Computed values

a shorted capacitor of polar (Pca21) Hf0.5Zr0.5O2 (001) between Mo(110) electrodes, 8 cation planes thick, ordered alloy, bcc Mo strained to fit the film, abrupt single-domain model, polarization counted from cubic fluorite, with 1/2 O removed and 1/2 F added for each outermost cation at its top interface, polarized away from the top interface; r2SCAN+rVV10 (remark: not checked against measurements; includes any change in the interface's reconstruction); energy change from the stoichiometric interface (relative to O2 and F2 at 0 K, uncorrected): 0.32 eV per O replaced
a shorted capacitor of polar (Pca21) Hf0.5Zr0.5O2 (001) between W(110) electrodes, 8 cation planes thick, ordered alloy, bcc W strained to fit the film, abrupt single-domain model, polarization counted from cubic fluorite, with 1/2 O removed and 1/2 N added for each outermost cation at its top interface, polarized toward the top interface; PBEsol with a finer k-mesh on r2SCAN+rVV10 geometries (remark: not checked against measurements; includes any change in the interface's reconstruction); energy change from the stoichiometric interface (relative to O2 and N2 at 0 K, uncorrected): 1.88 eV per O replaced